First-principles data

When OsTeSe in P2/m is calculated with PET-OMat-S (machine-learned potential) (remark: without LO-TO splitting), the top optical phonon is 256 cm⁻¹.
When Al4Mo in I4/m is calculated with PET-MAD-S 1.6 (machine-learned potential) (remark: without LO-TO splitting), the top optical phonon is 388 cm⁻¹.
When Al4Ir5Mn in P4/mmm is calculated with MACE-MPA-0 (machine-learned potential) (remark: without LO-TO splitting), the top optical phonon is 393 cm⁻¹.
We ran PBEsol on Zn2BeMgO4 in I-42m (remark: without LO-TO splitting) and found that its top optical phonon is 658 cm⁻¹.
When InPd2Te in P-6m2 is calculated with MACE-MPA-0 (machine-learned potential) (remark: without LO-TO splitting), the top optical phonon is 161 cm⁻¹.
We ran PET-OMat-S (machine-learned potential) on AlCr2TiC2 in P63/mmc (remark: without LO-TO splitting) and found that its top optical phonon is 649 cm⁻¹.
When V2TiHfSi4 in Pmmm is calculated with MACE-MPA-0 (machine-learned potential) (remark: without LO-TO splitting), the top optical phonon is 372 cm⁻¹.
We ran PBEsol on Cr4N in Pm-3m (remark: without LO-TO splitting) and found that its top optical phonon is 768 cm⁻¹.
When NaMgBiI6 in P312 is calculated with MACE-MPA-0 (machine-learned potential) (remark: without LO-TO splitting), the top optical phonon is 187 cm⁻¹.
We ran PBEsol on CdGaFe6 in P4/mmm (remark: without LO-TO splitting) and found that its top optical phonon is 287 cm⁻¹.
When Sc4Rh8Zn2InGa in I4/mmm is calculated with PET-OMat-S (machine-learned potential) (remark: without LO-TO splitting), the top optical phonon is 273 cm⁻¹.
When BaAg2MnS4 in I222 is calculated with SevenNet-0 (machine-learned potential) (remark: doubtful: it relaxed to a cell whose proportions differ from the given one's by over 8%; without LO-TO splitting), the top optical phonon is 338 cm⁻¹.